{"formula": "aqueous [Ru(C2HO4)(H2O)5]²⁺", "case": "octahedral, doublet, ligand bound by 1 carboxyl O, protonated at carboxyl O; ligand, in any protonation state: oxalate", "xc": "ωB97M-V/SMD//B3LYP-D4 with no outer waters", "Wiberg bond order between ruthenium and the coordinated carboxyl oxygen": 0.43, "smallest Ru–O(water) Wiberg bond index (WBI)": 0.33, "Ru–H₂O Wiberg bond order (highest value)": 0.43}
{"formula": "[Ru(C2H3O2)(H2O)5]2+ in water", "case": "octahedral, doublet, ligand bound by 1 carboxyl O; ligand, in any protonation state: acetate", "xc": "ωB97M-V/SMD//B3LYP-D4 with no outer waters", "Wiberg bond order between ruthenium and the coordinated carboxyl oxygen": 0.54, "smallest Ru–O(water) Wiberg bond index (WBI)": 0.32, "Ru–H₂O Wiberg bond order (highest value)": 0.40}
{"formula": "[Ru(C3H2O4)(H2O)4] in water", "case": "octahedral, singlet, ligand bound by 2 carboxyl O; ligand, in any protonation state: malonate", "xc": "ωB97M-V/SMD//B3LYP-D4 with no outer waters", "Wiberg bond order between ruthenium and the coordinated carboxyl oxygen": 0.37, "smallest Ru–O(water) Wiberg bond index (WBI)": 0.25, "Ru–H₂O Wiberg bond order (highest value)": 0.28}